First-principles data

| Crystal | Method | Volume per atom [Å³ per atom] |
|---|---|---|
| tetragonal copper manganese arsenide | DFT-PBE | 14.5 |